DFT results

Compound, Space group, Case, Method, Remark, Result
reaction H2O* + Cl* → HCl* + OH* on the Mo(110) surface, -, -, optB88-vdW//rev-vdW-DF2, the same calculation in rev-vdW-DF2 missed its lab check; the saddle is mainly another motion than the bond's breaking, activation barrier from the separately adsorbed reactants 1.29 eV
reaction Ta(N(CH3)2)5(NH3)* → Ta(N(CH3)2)5* + NH3* on N-terminated ε-TaN(10-11), -, -, harmonic transition-state theory on r2SCAN+rVV10//rev-vdW-DF2, the same calculation in rev-vdW-DF2 missed its lab check on barriers, "log10 of the forward rate constant in s⁻¹ (200 °C) 12.1; log10 of the forward rate constant in s⁻¹ (300 °C) 12.2; log10 of the forward rate constant in s⁻¹ (400 °C) 12.3; log10 of the backward rate constant in s⁻¹ (300 °C, per site at unit coverages) -9.0"
monoclinic HfO2, P21/c, "vacancy of O next to interstitial H, in its lowest form at each charge", DD-r2SCAN, the supercell may bias an open shell's anisotropy; not checked against measurements, "lowest principal value of the elastic dipole (positive if it expands the crystal) (charge -2, Fermi level at the valence band top) -3.0 eV; middle principal value of the elastic dipole (positive if it expands the crystal) (charge -2, Fermi level at the valence band top) 1.3 eV; highest principal value of the elastic dipole (positive if it expands the crystal) (charge -2, Fermi level at the valence band top) 14.0 eV"
a free-standing (010) film of 6 cation layers cut from polar orthorhombic (Pca21) Hf0.5Zr0.5O2, -, "polar axis c, Hf and Zr in alternate planes, with 2 H2O taken up on each face per 27 Å² cell", r2SCAN+rVV10, not checked against measurements, "effective coordination number in cation layer 1 (counted from the surface, mean of both faces) 6.8; effective coordination number in cation layer 2 (counted from the surface, mean of both faces) 6.8; effective coordination number in cation layer 3 (counted from the surface, mean of both faces) 6.8"
Σ5 (310)[001] symmetric tilt coincidence-site-lattice boundary in CsCl-type RuAl with Co occupying the Ru site, -, 1 solute atom per 0.84 nm², r²SCAN, not checked against measurements, segregation energy from a substitutional site in bulk RuAl (negative if bound) (most stable site) -0.14 eV
β-Si3N4(0001) covered with NH2 (6.0 nm⁻²) and NH (6.0 nm⁻²), -, "band of the scissor of NH2 bonded to Si (7 modes per cell) at the reacting site before the step N-H* + MoCl5 → N-MoCl4* + HCl, 1.5 nm² per periodic cell", PBEsol, "not checked against measurements; rough, from few k-points", "infrared intensity (per cell, summed over both in-plane directions) 72 km/mol"
amorphous Ta2O5 with 4.7 OH/nm², -, "reaction O-H* + Ru(dmpd)2 → O-Ru(dmpd)* + Hdmpd (Ru(dmpd)2 = bis(2,4-dimethylpentadienyl)ruthenium), in-plane cell area 1.27 nm²", r2SCAN+rVV10, not checked against measurements; one patch of a glass that a learned potential made; the slab has a lower form, reaction energy (from the separated reactants to the separated products) 0.10 eV
reaction Hf(N(CH3)2)3N* → Hf(N(CH3)2)2N* + N(CH3)2* on Hf/N-terminated HfN(100), -, -, harmonic transition-state theory on r2SCAN+rVV10//rev-vdW-DF2, the same calculation in rev-vdW-DF2 missed its lab check on barriers; the program warned about an electronic state, "log10 of the forward rate constant in s⁻¹ (200 °C) 0.5; log10 of the forward rate constant in s⁻¹ (300 °C) 2.7; log10 of the forward rate constant in s⁻¹ (400 °C) 4.2; log10 of the backward rate constant in s⁻¹ (300 °C, per site at unit coverages) 3.6"
CH3C(CH2)(CH3)NH2 on Ir(111), -, -, rev-vdW-DF2, -, net Bader charge on the adsorbate 0.07 e; work function change on adsorption (one adsorbate per 1.03 nm²) -1.38 eV; highest harmonic wavenumber of the adsorbate 3361 cm-1
single Li interstitial in a-C:H with 36% H content, -, "net charge +1, mean of the cells", DD-PBE0 on r2SCAN geometries, not checked against measurements; the glass is a bond-switching model, barrier to migrate 10 Å from its lowest site 1.13 eV
gaseous TiF(NH3), -, name: amminefluorotitanium, PBE0-D3(BJ)//ωB97X-D3(BJ), not checked against measurements; a ground state's spin is unsure, vertical ionization energy 5.99 eV; adiabatic ionization energy 5.84 eV; vertical electron affinity 0.47 eV; adiabatic electron affinity 0.51 eV
substitutional O_N in a TiN(111)/o-Hf0.5Zr0.5O2/TiN(111) stack, -, "N = 6.3×10¹³ cm⁻², inside the electrode at 1.2 Å from interface 1, first shell of 6 Ti", PBEsol, one site in one model; the oxide holds a little charge at the Fermi level; only its sign was checked against measurements, shift of the electron barrier (positive if the effective work function rises) 0.01 eV
gaseous SiCl3(OiPr)⁺, -, "doublet, cation of: trichloro(isopropoxy)silane", ωB97X-D3(BJ), -, Hirshfeld charge on the Si atom 0.43 e; Hirshfeld charge on each Cl atom -0.01 e; Hirshfeld charge on the isopropoxo ligand 0.58 e; Hirshfeld spin population on the Si atom 0.01; lowest Hirshfeld spin population on one Cl atom 0.00; highest Hirshfeld spin population on one Cl atom 0.02
zinc indium gallium oxide ZnInGaO4, #160, "O vacancy, ordered model, O site with 1 Zn and 3 In nearest neighbors, neutral defect density 1e20 cm⁻³, isotropic average", PBEsol (partly with r2SCAN force constants) + T-matrix and Boltzmann transport, "the same calculation in r2SCAN missed its lab check; the real, disordered material conducts heat much less well; probably a little high, from the phonon mesh; a lower structure may have been missed; this charge state may not be the stable one", reduction of the lattice thermal conductivity at 300 K 33 %; added thermal resistivity at 300 K 22 m K/kW
Si–N bond cleavage by F⁻ in the silicon nitride cluster model Si(OH)3-NH2 in aqueous solution, -, "1 further explicit water, etchant at 1 mol/L, associative path", ωB97M-V/SMD//B3LYP-D4, "this method missed its lab check; with so few waters the separated reactants lie too high, so the etchant seems too reactive", electronic energy of the reactant complex relative to the separated reactants -59.3 kJ/mol; electronic energy of the first transition state relative to the separated reactants (Si-F forms) -37.4 kJ/mol; electronic energy of the first intermediate relative to the separated reactants (adduct) -60.5 kJ/mol; electronic energy of the second transition state relative to the separated reactants (H transfer) -35.7 kJ/mol; electronic energy of the second intermediate relative to the separated reactants (adduct) -51.8 kJ/mol; electronic energy of the third transition state relative to the separated reactants (H transfer) -48.9 kJ/mol
rhombohedral LaAlO3, -, "missing lanthanum atom (V_La), charge-state-specific ground-state geometry", HSE06, "rough, as the host's stress is far from linear; not checked against measurements", "change in formation energy at a hydrostatic volume change of -1.5% (charge -3, Fermi level at the valence band top) -3 meV; change in formation energy at a hydrostatic volume change of +1.5% (charge -3, Fermi level at the valence band top) -4 meV; change in formation energy at +2% biaxial strain in the (001) plane (charge -3, Fermi level at the valence band top) -206 meV; change in formation energy at -1% strain under uniaxial stress along [100] in the most favourable orientation (charge -3, Fermi level at the valence band top) -245 meV; change in formation energy at +1% strain under uniaxial stress along [100] in the most favourable orientation (charge -3, Fermi level at the valence band top) -86 meV"